{"formula": "triclinic Mn2O3", "sg": "P-1, no. 2", "xc": "r2SCAN+U", "per-atom electron population of the occupied Mn(3d) states": 4.9, "centre of gravity of the occupied Mn 3d states with respect to the top of the valence band [eV]": -3.89, "per-atom electron population of the occupied O(2p) states": 5.1, "centre of gravity of the occupied O 2p states with respect to the top of the valence band [eV]": -3.80}
{"formula": "monoclinic CuPd2La3", "sg": "P2_1/m, no. 11", "xc": "r2SCAN", "per-atom electron population of the occupied Cu(3d) states": 9.7, "occupied Cu 3d band center relative to the Fermi level [eV]": -3.11}
{"formula": "La3RhAl", "sg": "C2/m", "xc": "r2SCAN", "per-atom electron population of the occupied La(5d) states": 2.2, "occupied La 5d band center relative to the Fermi level [eV]": -1.70, "per-atom electron population of the occupied La(4f) states": 0.2, "occupied La 4f band center relative to the Fermi level [eV]": -1.54, "per-atom electron population of the occupied Rh(4d) states": 8.3, "occupied Rh 4d band center relative to the Fermi level [eV]": -2.75}
{"formula": "triclinic ZrNi2K2S4", "sg": "P-1, no. 2", "xc": "r2SCAN", "per-atom electron population of the occupied K(3p) states": 6.0, "centre of gravity of the occupied K 3p states with respect to the top of the valence band [eV]": -14.84, "per-atom electron population of the occupied Ni(3d) states": 8.7, "centre of gravity of the occupied Ni 3d states with respect to the top of the valence band [eV]": -2.10, "per-atom electron population of the occupied Zr(4d) states": 2.7, "per-atom electron population of the occupied S(3p) states": 4.9}
{"formula": "monoclinic C14H10N4", "sg": "P2_1/c, no. 14", "xc": "r2SCAN+rVV10", "per-atom electron population of the occupied C(2p) states": 2.7, "centre of gravity of the occupied C 2p states with respect to the top of the valence band [eV]": -4.42, "per-atom electron population of the occupied H(1s) states": 0.6, "centre of gravity of the occupied H 1s states with respect to the top of the valence band [eV]": -4.91, "per-atom electron population of the occupied N(2p) states": 3.5, "centre of gravity of the occupied N 2p states with respect to the top of the valence band [eV]": -2.42}
{"formula": "K3NaFeCl6", "sg": "C2/m", "xc": "r2SCAN+U+rVV10", "per-atom electron population of the occupied K(3p) states": 6.0, "centre of gravity of the occupied K 3p states with respect to the top of the valence band [eV]": -12.65, "per-atom electron population of the occupied Fe(3d) states": 6.2, "centre of gravity of the occupied Fe 3d states with respect to the top of the valence band [eV]": -3.42, "per-atom electron population of the occupied Cl(3p) states": 5.7, "centre of gravity of the occupied Cl 3p states with respect to the top of the valence band [eV]": -2.25}
{"formula": "Ba7Al4Ge9", "sg": "Fmm2", "xc": "r2SCAN", "per-atom electron population of the occupied Ge(4p) states": 3.4, "occupied Ge 4p band center relative to the Fermi level [eV]": -2.41}
{"formula": "monoclinic NpSc2K3S6", "sg": "C2/m, no. 12", "xc": "r2SCAN", "per-atom electron population of the occupied K(3p) states": 6.0, "centre of gravity of the occupied K 3p states with respect to the top of the valence band [eV]": -14.57, "per-atom electron population of the occupied Sc(3d) states": 1.5, "per-atom electron population of the occupied Np(6d) states": 2.0, "per-atom electron population of the occupied Np(5f) states": 4.2, "centre of gravity of the occupied Np 5f states with respect to the top of the valence band [eV]": -0.35}
{"formula": "cubic Au3Ho3Sb4", "sg": "I-43d, no. 220", "xc": "r2SCAN", "per-atom electron population of the occupied Ho(5d) states": 2.1, "centre of gravity of the occupied Ho 5d states with respect to the top of the valence band [eV]": -2.66, "per-atom electron population of the occupied Au(5d) states": 9.6, "centre of gravity of the occupied Au 5d states with respect to the top of the valence band [eV]": -5.29, "per-atom electron population of the occupied Sb(5s) states": 1.6, "centre of gravity of the occupied Sb 5s states with respect to the top of the valence band [eV]": -9.25}
{"formula": "Co4Ni8Pt", "sg": "C2/m", "xc": "r2SCAN", "per-atom electron population of the occupied Co(3d) states": 7.7, "occupied Co 3d band center relative to the Fermi level [eV]": -2.92, "per-atom electron population of the occupied Ni(3d) states": 8.8, "occupied Ni 3d band center relative to the Fermi level [eV]": -2.37, "per-atom electron population of the occupied Pt(5d) states": 9.0, "occupied Pt 5d band center relative to the Fermi level [eV]": -4.26}
{"formula": "cubic V2CuSe4", "sg": "Fd-3m, no. 227", "xc": "r2SCAN", "per-atom electron population of the occupied Cu(3d) states": 9.6, "occupied Cu 3d band center relative to the Fermi level [eV]": -2.36, "per-atom electron population of the occupied V(3d) states": 3.7, "occupied V 3d band center relative to the Fermi level [eV]": -1.74, "per-atom electron population of the occupied Se(4p) states": 4.6, "occupied Se 4p band center relative to the Fermi level [eV]": -3.19}
{"formula": "monoclinic PdGeO4", "sg": "C2/m, no. 12", "xc": "r2SCAN+rVV10", "per-atom electron population of the occupied Pd(4d) states": 7.9, "centre of gravity of the occupied Pd 4d states with respect to the top of the valence band [eV]": -3.59, "per-atom electron population of the occupied Ge(4s) states": 0.7, "centre of gravity of the occupied Ge 4s states with respect to the top of the valence band [eV]": -7.27, "per-atom electron population of the occupied Ge(4p) states": 0.9, "centre of gravity of the occupied Ge 4p states with respect to the top of the valence band [eV]": -4.63}
{"formula": "Ba2Mg9Al3", "sg": "C2/c", "xc": "r2SCAN", "per-atom electron population of the occupied Ba(5p) states": 6.0, "occupied Ba 5p band center relative to the Fermi level [eV]": -13.80, "per-atom electron population of the occupied Al(3p) states": 3.8, "occupied Al 3p band center relative to the Fermi level [eV]": -1.89}
{"formula": "rhombohedral Zr2GeSb", "sg": "R-3m, no. 166", "xc": "r2SCAN", "per-atom electron population of the occupied Sb(5s) states": 1.5, "occupied Sb 5s band center relative to the Fermi level [eV]": -9.94, "per-atom electron population of the occupied Sb(5p) states": 3.7, "occupied Sb 5p band center relative to the Fermi level [eV]": -3.18}
{"formula": "orthorhombic Ga4NdNaS8", "sg": "Fddd, no. 70", "xc": "r2SCAN", "per-atom electron population of the occupied Nd(5d) states": 1.6, "per-atom electron population of the occupied Ga(4s) states": 0.9, "centre of gravity of the occupied Ga 4s states with respect to the top of the valence band [eV]": -7.09, "per-atom electron population of the occupied Ga(4p) states": 1.7, "per-atom electron population of the occupied S(3p) states": 4.7, "centre of gravity of the occupied S 3p states with respect to the top of the valence band [eV]": -1.97}
{"formula": "orthorhombic ReBaO4Cl", "sg": "Pmn2_1, no. 31", "xc": "r2SCAN", "per-atom electron population of the occupied Cl(3p) states": 5.8, "centre of gravity of the occupied Cl 3p states with respect to the top of the valence band [eV]": -0.65}
{"formula": "orthorhombic Rh3BaSi6", "sg": "Cmcm, no. 63", "xc": "r2SCAN", "per-atom electron population of the occupied Ba(5p) states": 5.9, "occupied Ba 5p band center relative to the Fermi level [eV]": -13.86, "per-atom electron population of the occupied Rh(4d) states": 8.4, "occupied Rh 4d band center relative to the Fermi level [eV]": -3.94, "per-atom electron population of the occupied Si(3p) states": 2.7, "occupied Si 3p band center relative to the Fermi level [eV]": -4.21}
{"formula": "monoclinic AlIn4S6", "sg": "Cc, no. 9", "xc": "r2SCAN+rVV10", "per-atom electron population of the occupied In(5s) states": 1.2, "occupied In 5s band center relative to the Fermi level [eV]": -5.69, "per-atom electron population of the occupied In(5p) states": 1.4, "per-atom electron population of the occupied Al(3p) states": 1.6, "per-atom electron population of the occupied S(3p) states": 4.6, "occupied S 3p band center relative to the Fermi level [eV]": -3.88}
{"formula": "orthorhombic TiLu2O5", "sg": "Pnma, no. 62", "xc": "r2SCAN", "per-atom electron population of the occupied O(2p) states": 4.9, "centre of gravity of the occupied O 2p states with respect to the top of the valence band [eV]": -2.25}
{"formula": "Y4Ti3SnO14", "sg": "R-3m", "xc": "r2SCAN", "per-atom electron population of the occupied Sn(5p) states": 0.9, "centre of gravity of the occupied Sn 5p states with respect to the top of the valence band [eV]": -3.84, "per-atom electron population of the occupied O(2p) states": 4.9, "centre of gravity of the occupied O 2p states with respect to the top of the valence band [eV]": -2.14}
{"formula": "tetragonal FrYB4H16", "sg": "I4_1/a, no. 88", "xc": "r2SCAN", "per-atom electron population of the occupied Y(4d) states": 1.6, "centre of gravity of the occupied Y 4d states with respect to the top of the valence band [eV]": -1.80, "per-atom electron population of the occupied B(2p) states": 2.7, "centre of gravity of the occupied B 2p states with respect to the top of the valence band [eV]": -0.79, "per-atom electron population of the occupied H(1s) states": 1.0, "centre of gravity of the occupied H 1s states with respect to the top of the valence band [eV]": -1.97}
{"formula": "monoclinic Rh2CoLa8", "sg": "C2/m, no. 12", "xc": "r2SCAN", "per-atom electron population of the occupied Rh(4d) states": 8.3, "occupied Rh 4d band center relative to the Fermi level [eV]": -2.62}
{"formula": "monoclinic RhNi2Ag3O6", "sg": "C2/m, no. 12", "xc": "r2SCAN+U", "per-atom electron population of the occupied O(2p) states": 5.0, "occupied O 2p band center relative to the Fermi level [eV]": -3.89}
{"formula": "tetragonal Ga3InMg12", "sg": "P4/mmm, no. 123", "xc": "r2SCAN", "per-atom electron population of the occupied Ga(4p) states": 3.5, "occupied Ga 4p band center relative to the Fermi level [eV]": -2.43}
{"formula": "triclinic TaZnO3", "sg": "P-1, no. 2", "xc": "r2SCAN", "per-atom electron population of the occupied Zn(3d) states": 9.9, "centre of gravity of the occupied Zn 3d states with respect to the top of the valence band [eV]": -6.05, "per-atom electron population of the occupied Ta(5d) states": 2.3, "centre of gravity of the occupied Ta 5d states with respect to the top of the valence band [eV]": -4.84, "per-atom electron population of the occupied O(2p) states": 5.0, "centre of gravity of the occupied O 2p states with respect to the top of the valence band [eV]": -3.63}
{"formula": "monoclinic InCuAgF6", "sg": "C2/c, no. 15", "xc": "r2SCAN+U", "per-atom electron population of the occupied In(5p) states": 0.5, "centre of gravity of the occupied In 5p states with respect to the top of the valence band [eV]": -5.20, "per-atom electron population of the occupied F(2p) states": 5.6, "centre of gravity of the occupied F 2p states with respect to the top of the valence band [eV]": -4.34}
{"formula": "monoclinic Ca3Co3As4O16", "sg": "P2_1/c, no. 14", "xc": "r2SCAN+U", "per-atom electron population of the occupied Co(3d) states": 7.2, "centre of gravity of the occupied Co 3d states with respect to the top of the valence band [eV]": -2.57, "per-atom electron population of the occupied As(4s) states": 0.5, "centre of gravity of the occupied As 4s states with respect to the top of the valence band [eV]": -8.78, "per-atom electron population of the occupied As(4p) states": 1.2, "centre of gravity of the occupied As 4p states with respect to the top of the valence band [eV]": -5.12}
{"formula": "orthorhombic CoLa2", "sg": "Pnma, no. 62", "xc": "r2SCAN", "per-atom electron population of the occupied La(5d) states": 2.4, "occupied La 5d band center relative to the Fermi level [eV]": -1.59, "per-atom electron population of the occupied La(4f) states": 0.2, "occupied La 4f band center relative to the Fermi level [eV]": -1.42, "per-atom electron population of the occupied Co(3d) states": 7.9, "occupied Co 3d band center relative to the Fermi level [eV]": -1.63}
{"formula": "monoclinic CuSrCsBr4", "sg": "P2_1/m, no. 11", "xc": "r2SCAN+rVV10", "per-atom electron population of the occupied Cs(5p) states": 6.0, "centre of gravity of the occupied Cs 5p states with respect to the top of the valence band [eV]": -8.37, "per-atom electron population of the occupied Cu(3d) states": 9.9, "centre of gravity of the occupied Cu 3d states with respect to the top of the valence band [eV]": -0.72, "per-atom electron population of the occupied Br(4p) states": 5.7, "centre of gravity of the occupied Br 4p states with respect to the top of the valence band [eV]": -3.18}
{"formula": "NbRuRhGa", "sg": "I-4m2", "xc": "r2SCAN", "per-atom electron population of the occupied Nb(4d) states": 4.0, "occupied Nb 4d band center relative to the Fermi level [eV]": -3.44, "per-atom electron population of the occupied Ru(4d) states": 7.4, "occupied Ru 4d band center relative to the Fermi level [eV]": -2.67, "per-atom electron population of the occupied Rh(4d) states": 8.2, "occupied Rh 4d band center relative to the Fermi level [eV]": -3.30}
{"formula": "monoclinic PaBi2Cs2Te6", "sg": "C2/m, no. 12", "xc": "r2SCAN+rVV10", "per-atom electron population of the occupied Pa(5f) states": 1.8, "centre of gravity of the occupied Pa 5f states with respect to the top of the valence band [eV]": -0.67, "per-atom electron population of the occupied Te(5s) states": 1.8, "centre of gravity of the occupied Te 5s states with respect to the top of the valence band [eV]": -10.87, "per-atom electron population of the occupied Te(5p) states": 4.6, "centre of gravity of the occupied Te 5p states with respect to the top of the valence band [eV]": -2.36}
{"formula": "tetragonal Pd2IrPa", "sg": "P4/mmm, no. 123", "xc": "r2SCAN", "per-atom electron population of the occupied Pa(6d) states": 3.1, "occupied Pa 6d band center relative to the Fermi level [eV]": -4.42, "per-atom electron population of the occupied Pa(5f) states": 1.7, "occupied Pa 5f band center relative to the Fermi level [eV]": -2.94, "per-atom electron population of the occupied Ir(5d) states": 7.9, "occupied Ir 5d band center relative to the Fermi level [eV]": -3.58}